Computed values

formula	space group	case	theory	remark	γ_surf [J m-2]
AlCo4Ti5(101) surface	No. 123	film thickness 8.5 Å	PET-OMat-S (machine-learned potential)	-	2.12
PdPt4Ru(110) surface	No. 123	film thickness 7.7 Å	optB88-vdW	doubtful: it includes the strain energy of another functional's geometry	2.24